Calculated properties

Calculations on Mg2SnGe2O8 (C2/m) with MS2 (remark: doubtful: it includes the strain energy of another functional's geometry) yield a mixing energy relative to Mg2Ge3O8 and Mg2Sn3O8 in the C2/m structure of 19.24 meV per atom.